With r2SCAN-D4//ωB97X-D3(BJ), we obtain for the gas-phase dissociative ionization e⁻ + GaMe2(NH3) → GaMe(NH3)⁺ + CH3 + 2 e⁻ (remark: not checked against measurements) a thermodynamic threshold energy at 0 K of 8.17 eV.

With r2SCAN-D4//ωB97X-D3(BJ), we obtain for the Br⁻ + ZnBr⁺ ion-pair channel of gas-phase ZnBr$_{2}$ under electron impact (remark: not checked against measurements) a thermodynamic threshold energy at 0 K of 9.39 eV.

With r2SCAN-D4//ωB97X-D3(BJ), we obtain for the gas-phase dissociative ionization e⁻ + Hthd → (CH3)3CCCHC(O)C(CH3)3 + OH⁺ + 2 e⁻ (parent molecule: 2,2,6,6-tetramethyl-3,5-heptanedione (enol)) a thermodynamic threshold energy at 0 K of 18.01 eV.

Calculations on the gas-phase ion-pair formation e⁻ + InCl2(OPh) → InCl(OPh)⁺ (rearranged) + Cl⁻ + e⁻ with ωB97M-V//ωB97X-D3(BJ) (remark: not checked against measurements) yield a thermodynamic threshold energy at 0 K of 7.54 eV.

With CCSD(T)//ωB97X-D3(BJ), we obtain for the gas-phase ion-pair formation e⁻ + In(allyl)Me2 → InMe2⁺ + allyl⁻ + e⁻ (remark: not checked against measurements) a thermodynamic threshold energy at 0 K of 7.52 eV.

With B2GP-PLYP-D3(BJ)//ωB97X-D3(BJ), we obtain for the reaction AsO$_{2}$H(g) + e⁻ → As(O)H⁺(g, rearranged) + O⁻(g) + e⁻ (remark: not checked against measurements) a thermodynamic threshold energy at 0 K of 10.40 eV.

Calculations on the gas-phase dissociative electron attachment e⁻ + MgMeCl → MgMe⁻ + Cl with ωB97M-V//ωB97X-D3(BJ) (remark: not checked against measurements) yield a thermodynamic threshold energy at 0 K of 4.10 eV.

With ωB97M-V//ωB97X-D3(BJ), we obtain for the gas-phase dissociative ionization e⁻ + BMe2(OtBu) → BMe2⁺ + OtBu + 2 e⁻ (remark: not checked against measurements) a thermodynamic threshold energy at 0 K of 11.69 eV.

With PBE0-D3(BJ)//ωB97X-D3(BJ), we obtain for the gas-phase dissociative electron attachment e⁻ + HNC → NH + C⁻ (parent molecule: hydrogen isocyanide) (remark: not checked against measurements) a thermodynamic threshold energy at 0 K of 7.56 eV.

With B2GP-PLYP-D3(BJ)//ωB97X-D3(BJ), we obtain for the gas-phase dissociative ionization e⁻ + LaCl2(OiPr) → LaCl2 + OiPr⁺ (rearranged) + 2 e⁻ (remark: not checked against measurements) a thermodynamic threshold energy at 0 K of 10.64 eV.

With ωB97M-V//ωB97X-D3(BJ), we obtain for the gas-phase dissociative ionization e⁻ + SiMe2F2 → SiMe2F + F⁺ + 2 e⁻ (remark: not checked against measurements) a thermodynamic threshold energy at 0 K of 24.48 eV.

With B2GP-PLYP-D3(BJ)//ωB97X-D3(BJ), we obtain for the gas-phase ion-pair formation e⁻ + TiCl(OEt) → TiCl⁻ + OEt⁺ (rearranged) + e⁻ (remark: not checked against measurements) a thermodynamic threshold energy at 0 K of 10.11 eV.